DFT results

rev-vdW-DF2//r2SCAN+rVV10 run on amorphous SiO2 with 4.1 OH per nm², etch step (*O)SiF3 + HF(g) + NH3(g) → *OH + NH3(g) + SiF4(g) (HF breaking the last Si-O back bond, with NH3 as the proton's relay; once the site has reacted with 2 HF), at a site where one Si atom starts bonded to F at 1.56, F at 1.57, F at 1.57, O at 1.60 Å, 1.45 nm² cell (remark: r2SCAN+rVV10 missed its lab check on barriers; one patch of a glass that a learned potential made; one site of one small amorphous model; the surface is metastable, as it has a lower form) finished: barrier height above an intermediate = 0.50 eV, apparent activation barrier relative to the separated reactants = -1.00 eV, reverse barrier from an intermediate = 0.50 eV, max_(i<j) (Ej − Ei) along the reaction path, including desorption = 1.24 eV
ωB97M-V//r2SCAN+rVV10 run on Ge(100)-(2×1), with one OH and one H on each dimer, and every OH on the same side of the row, reaction O-H* + SiH2(NEt2)2 → O-SiH2(NEt2)* + HNEt2 (first ligand exchange), 1.28 nm² cell (remark: r2SCAN+rVV10 missed its lab check on barriers; crowded by its periodic images) finished: barrier height referenced to the adsorbed state = 0.53 eV, relative energy of the transition state (zero = separated reactants) = -0.37 eV, reverse barrier from the adsorbed products = 1.06 eV, ΔE‡_overall, largest rise from any state to a subsequent one, desorption step included = 0.53 eV
r2SCAN+rVV10 run on clean (10-10) face of AlN, reaction AlCl3(g) → AlCl2* + Cl* (dissociative adsorption; AlCl2 goes to the N atom and Cl to the Al atom) at two bonded surface atoms (bare Al and bare N), 1.23 nm² cell (remark: this method missed its lab check on barriers) finished: barrier height referenced to the adsorbed state = 0.24 eV, relative energy of the transition state (zero = separated reactants) = -4.03 eV, backward reaction barrier = 0.35 eV
RPBE//r2SCAN+rVV10 run on (0001)-oriented α-Al₂O₃ with a hydroxylated surface, 15.3 bridge-bonded OH per nm², reaction O-H* + SiH4 → O-SiH3* + H2 (first ligand exchange), 1.37 nm² cell (remark: r2SCAN+rVV10 missed its lab check on barriers) finished: barrier height referenced to the adsorbed state = 1.76 eV, relative energy of the transition state (zero = separated reactants) = 1.94 eV, reverse barrier from the adsorbed products = 0.73 eV, ΔE‡_overall, largest rise from any state to a subsequent one, desorption step included = 1.94 eV
RPBE//r2SCAN+rVV10 run on clean Si(001)-2×1, reaction SiH4(g) → SiH3* + H* (dissociative adsorption; SiH3 goes to the P atom and H to the Si atom) at the two atoms of one dimer (bare Si and bare P), 2.36 nm² cell (remark: r2SCAN+rVV10 missed its lab check on barriers) finished: barrier height referenced to the adsorbed state = 0.32 eV, relative energy of the transition state (zero = separated reactants) = 0.56 eV, backward reaction barrier = 1.55 eV, energetic span of the reaction path (largest rise from any state to a later one) = 0.56 eV
RPBE//r2SCAN+rVV10 run on slab of Si(111) whose top-layer atoms are each capped with one H, etch step (*Si)3Si• + SF4(g) → (*Si)3SiF + SF3(g) (the dangling bond taking F from SF4), 1.15 nm² cell (remark: r2SCAN+rVV10 missed its lab check on barriers; semilocal DFT tends to lower or remove radicals' barriers) finished: E_act (adsorbed reactants → TS) = 0.43 eV, transition state energy ETS referenced to the free reactants = 0.57 eV, reverse barrier from the adsorbed products = 2.24 eV, ΔE_overall (maximum of later-state minus earlier-state energy, incl. desorption) = 0.57 eV
optB88-vdW//r2SCAN+rVV10 run on bare Mo(110), reaction [C4H4N]* + MoO2Cl2 → Cl* + [C4H4N]MoO2Cl* at a full inhibitor layer of pyrrole (bound by pyrrole → C4H4N* + ½ H2; 4.6 per nm²), 1.54 nm² cell (remark: not checked against measurements; from a constrained structure, not a true saddle; the adsorbed precursor is ionized, so this holds only at about one per cell) finished: surface reaction barrier starting from the adsorbed state = 0.96 eV
r2SCAN+rVV10 run on Cu₂O(100) with a bridging OH density of 5.6 nm⁻², as a model of the native oxide on Cu, reaction O-H* + MoCp2H2 → O-MoH2(C5H5)* + CpH (with that O pulled off the surface; MoCp2H2 = bis(cyclopentadienyl)dihydridomolybdenum), 1.43 nm² cell (remark: this method missed its lab check on barriers) finished: surface reaction barrier starting from the adsorbed state = 1.77 eV, ΔETS (vs. separated reactants) = 0.69 eV